Computed values

Compound, Symmetry, Case, Method, Remark, E_f [eV]
Li2TaNbO6, Amm2, "neutral Nb-on-Li antisite, 30-atom cell, from the pure elements", PBE, -, 3.46
trigonal CGe2Si3, "P3m1, #156", "neutral C antisite on the Ge site (site 1 of 2), 24-atom cell, from the pure elements", PET-OMat-S (machine-learned potential), -, 0.40
rhombohedral GaLiS2, "R3m, #160", "neutral Ga interstitial, 28-atom cell, from the pure elements", MS2, doubtful: it includes the strain energy of another functional's geometry, 1.48
orthorhombic Mg5O6Zn, "Cmmm, #65", "neutral O vacancy (site 4 of 4), 24-atom cell, from the pure elements", PBEsol, -, 5.66
TiO2, C2221, "neutral O vacancy (site 1 of 3), 36-atom cell, O-rich", r2SCAN, -, 6.24
trigonal ordered Sn0.75Ge0.25SSe, "P-3m1, #164", "neutral Kr interstitial defect, 36-atom cell, from the pure elements", LDA, doubtful: it includes the strain energy of another functional's geometry, 0.51
cubic NiSiV, "F-43m, #216", "neutral Si vacancy, 24-atom cell, from the pure elements", PBEsol, -, 3.08
tetragonal O3PbTi, -, "neutral O vacancy (1-fold site), 30-atom cell, from the pure elements", PBE, doubtful: it includes the strain energy of another functional's geometry, 4.80
PtAgCu3, R3m, "neutral Ag-on-Pt antisite, 35-atom cell, from the pure elements", PET-OMAD-S (machine-learned potential), -, 0.61
ZrO2, P42/nmc, "neutral Li interstitial, 48-atom cell, Zr-rich", PBEsol, -, 1.51
trigonal Ge6SiSn5, "P31m, #157", "neutral Sn vacancy (site 2 of 2), 36-atom cell, from the pure elements", PET-OMat-S (machine-learned potential), -, 1.89
Zn3SSeTe, P3m1, "neutral Se vacancy, 24-atom cell, from the pure elements", PET-OMat-S (machine-learned potential), -, 3.26